Computed values

Formula & Symmetry & Method & ΔH$_f$ [eV atom⁻¹] \\
\hline
ReMo$_2$WS$_8$ & P3m1, trigonal & PBE+D3(BJ) & -0.8 \\